First-principles data

Q: What does r2SCAN+rVV10 give for the reaction O-Cu(dmap)* + H2O → O-Cu(OH)* + Hdmap (co-reactant's ligand exchange; following O-H* + Cu(dmap)2 → O-Cu(dmap)* + Hdmap; the grafted Cu is bonded to one O and one OH of the surface; dmap = 1-dimethylamino-2-propoxo) on alpha-cristobalite SiO$_2$ (101) surface, single silanol coverage 4.9 /nm² (surface cell area 1.63 nm²) (remark: this method missed its lab check on barriers; the reference surface relaxed to a lower form)?
A: The activation energy from the adsorbed state is 0.94 eV, the transition state energy with respect to the isolated reactants is 0.20 eV, the reverse barrier from the adsorbed products is 0.32 eV and the max(E$_j$ − E$_i$) over all states i and later states j of the reaction path, including the desorbed state is 2.18 eV.